Calculated properties

ordered Mg$_{0.5}$Cd$_{0.5}$Se (space group P$\bar{4}$m2)
functional: vdW-DF3-opt1
remark: doubtful: it includes the strain energy of another functional's geometry
energy of mixing from CdSe and MgSe in the F-43m structure: 1.118 meV/atom